First-principles data

When the (001) surface of PbSr2 (space group #62) (t_film = 15.1 Å) is calculated with hybrid DFT (HSE06), the ionization energy is 2.61 eV. We ran DFT (r2SCAN) on a neutral vacancy on the As sublattice in Cu3Fr3As2 (space group #166) (32-atom supercell, elemental reference states) and found that its formation energy is 3.02 eV. We ran MN15-L on a neutral Au vacancy (14-fold site) in Mg2Au4CuSn (space group R-3m) (32-atom cell) and found that its density of states within about 0.4 eV of the Fermi level is 0.280 states/eV per atom. We ran MACE-MPA-0 (machine-learned potential) on Al5Ni4Ru (space group #83) (remark: without LO-TO splitting) and found that its highest zone-center phonon is 371 cm⁻¹. When the (110) surface of Ga4Ag5 (space group #139) (t_film = 21.0 Å) is calculated with hybrid DFT (HSE06), the density of states within about 0.2 eV of the Fermi level is 0.276 states/eV per atom. When the (10-10) surface of barium hafnium sulfide (space group #167) (t_film = 4.1 Å) is calculated with vdW-DF-C09 (remark: doubtful: it includes the strain energy of another functional's geometry), the surface energy is 0.70 J/m². When InGaAl6As6BiSb (space group #8) is calculated with DFT (LDA) (remark: doubtful: it includes the strain energy of another functional's geometry), the formation energy is -0.26 eV per atom. We ran r²SCAN+rVV10 on Pd7GaAs2 (space group I4/mmm) and found that its density of states within about 0.4 eV of the Fermi level is 0.356 states/eV per atom. We ran vdW-DF2 on As-site Ge in Cu6BaAs2 (space group #123) (site fraction 1/8) (remark: doubtful: it includes the strain energy of another functional's geometry) and found that its substitution energy is 0.57 eV. We ran DFT-PBEsol on Te-site Ge in wurtzite magnesium telluride (site fraction 1/18) and found that its net spin moment of the cell is 2 μB and its largest spin moment on one atom is 0.655 μB. We ran DFT (LDA) on NiPdSrSb2 (space group #129) and found that its density of states within about 0.2 eV of the Fermi level is 0.529 states/eV per atom. We ran hybrid DFT (HSE06) on a neutral Ga vacancy (site 2 of 3) in Ir6CoGa5 (space group Immm) (24-atom cell, from the pure elements) (remark: doubtful: it includes the strain energy of another functional's geometry) and found that its formation energy is 2.27 eV. We ran AM05 on the neutral Ar interstitial in 2H-tungsten disulphide (space group #194) (24-atom supercell, W-rich conditions) (remark: doubtful: it includes the strain energy of another functional's geometry) and found that its formation energy is 3.25 eV. When PbFe2Ba3O9 (space group #164) is calculated with PBEsol+SOC, the density of states within about 0.4 eV of the Fermi level is 0.262 states/eV per atom, the largest spin moment on one atom is 3.086 μB and the largest orbital moment on one atom, in size is 0.017 μB. We ran DFT (r2SCAN) on LuY2Fe6Co3 (space group R-3m) and found that its volume is 15.2 Å³ per atom. We ran DFT (r2SCAN) on V2OH2F2 (space group #15) (remark: doubtful: two programs disagree under PBEsol) and found that its hole mass (harmonic mean over directions) is 3.820 m_e. When a neutral vacancy on the Ti sublattice in FeTiSi (space group #189) (periodic cell with 27 atoms) is calculated with DFT-PBEsol, the density of states within about 0.4 eV of the Fermi level is 0.659 states/eV per atom, the spin polarisation near the Fermi level is 9.56 %, the net spin moment of the cell is 3.408 μB and the largest spin moment on one atom is 0.627 μB. We ran vdW-DF2 on the (10-10) surface of Zn3Ni2IrZr3 (space group #189) (t_film = 18.3 Å) and found that its density of states within about 0.2 eV of the Fermi level is 0.830 states/eV per atom. When Cu4Pt (space group #87) is calculated with PET-OMAD-S (machine-learned potential), the formation energy is -0.10 eV per atom. We ran MACE-MPA-0 (machine-learned potential) on NiAu2Ag3Pd6In3 (space group Cm) and found that its bulk modulus is 99 GPa. When the (100) surface of TaW4Mo4 (space group I4/mmm) (14.2 Å film) is calculated with HSE12s, the density of states within about 0.2 eV of the Fermi level is 0.617 states/eV per atom. When neutral Au on the Pd site (site 1 of 3) in Ag2AuPd5 (space group #55) (32-atom supercell, elemental reference states) is calculated with r²SCAN+SOC (remark: doubtful: it includes the strain energy of another functional's geometry), the formation energy is -0.14 eV. When S-site Br in BSF (space group #11) (site fraction 1/16) is calculated with optB88-vdW (remark: doubtful: this method may have relaxed the cell to another structure than the given one), the substitution energy is 2.17 eV. When a neutral Mg-on-In antisite in Mg5Pd4In4 (space group P-1) (26-atom cell) is calculated with DFT (r2SCAN), the mean outward shift of the defect site's first shell of neighbours is -0.029 Å and the largest shift of a host atom is 0.070 Å.